Computed values

crystal  symmetry  system  theory  remark  result
indium zinc oxide (amorphous, 1 In per 2 Zn)  -  Zn atom (bonded to 3 O; to 4 O without the defect; 3.59 Å from the defect) at interstitial H (charge -1; as a hydroxyl; nearest metals Zn at 2.5 Å, Zn at 2.5 Å, Zn at 2.7 Å, In at 2.9 Å and Zn at 3.1 Å)  r2SCAN  such values missed their lab check; a learned potential made the glass; it may ionize in a larger cell; metals trap two of the electrons, and in HSE06 such forms are almost never as stable as charge +1; includes a lasting rearrangement of the glass  nuclear quadrupole coupling constant C_Q of ⁶⁷Zn 23.5 MHz; asymmetry parameter of the nuclear quadrupole interaction 0.86
clean RuAl(110) slab  -  I atom (in ISi; bonded to Si) of reacted SiI4 (split into ISi (on Ru) and 3 × I (on Ru)), areal coverage of 1.00 per square nanometer  r2SCAN on r2SCAN+rVV10 geometries  other products may be lower; a charge-transfer final state, so the main line may lie higher  Bader atomic charge q(I) in the core-hole final state, hole charge counted 0.00 e; core-hole-induced increase in the adsorbate's Bader electron count (overestimates CT) 0.96
Ru  P6$_{3}$/mmc, #194  uniaxial tension along [2-1-10] superimposed on a constant hydrostatic pressure of 8 GPa, other stress components relaxed, stress and strain relative to the hydrostatic state  r2SCAN  -  true tensile stress at 1% strain 5.28 GPa; true tensile stress at 2.5% strain 12.4 GPa; true tensile stress at 5% strain 22.2 GPa; true tensile stress at 7.5% strain 28.9 GPa; true tensile stress at 10% strain 32.9 GPa; true tensile stress at 12.5% strain 33.8 GPa
SiCl$_{4}$ bound to the Si-terminated (210) face of TiSi (unit cell with b < c < a)  -  -  r2SCAN+rVV10//rev-vdW-DF2  the same calculation in rev-vdW-DF2 missed its lab check on binding energies  adsorption free energy in the harmonic approximation at 200 °C and 10 Pa 0.60 eV; adsorption free energy in the harmonic approximation at 300 °C and 10 Pa 0.84 eV; adsorption free energy in the harmonic approximation at 400 °C and 10 Pa 1.07 eV